Computed values

interfacial Si dangling bond (O₂Si back-bonds) at the Si(111)/SiO2 interface, 1.4 Å deep in a-SiO2, measured from interface 1 by HSE06 (remark: one site in one model; one charge is only metastable; this method missed its lab check) => ε_vert(-1→0) − E_V(Si) 1.24 eV, reorganisation energy released in charge state 0 after vertical charge transition from -1 0.40 eV, mass-weighted structural difference between the equilibrium geometries in charge states 0 and -1 2.2 amu^½ Å
O vacancy near the interface of HfO2/SiO2 on the (001) surface of Si, 2.7 Å from interface 2 (first SiO2/HfO2 interface), on the a-HfO2 side, 3 Hf in the site's coordination shell by HSE06 (remark: one site in one model; a lower structure may be missing; this method missed its lab check; includes rebonding) => ε_vert(+2→+1) − E_V(Si) 2.02 eV, reorganisation energy released in charge state +1 after vertical charge transition from +2 1.33 eV, mass-weighted structural difference between the equilibrium geometries in charge states +2 and +1 10.1 amu^½ Å